{"formula": "La2Rh4BiAs3", "sg": "P-4m2", "xc": "r²SCAN", "mean imaginary part of the interband dielectric function from 800 to 2500 nm": 33}
{"formula": "Au8ZnGe2", "sg": "C2/m", "xc": "r²SCAN", "mean imaginary part of the interband dielectric function from 800 to 2500 nm": 65}